First-principles data

baddeleyite-type hafnium dioxide, pair made of a sulfur substitutional on oxygen and a sulfur substitutional on oxygen by HSE06 hybrid DFT (remark: S_O–S_O(+6) may not be converged; the host may rearrange around S_O–S_O(+6); a level of S_O–S_O may be missing) => binding energy (positive if they attract) (S_O(+2) + S_O(+4) → S_O–S_O(+6)) -0.03 eV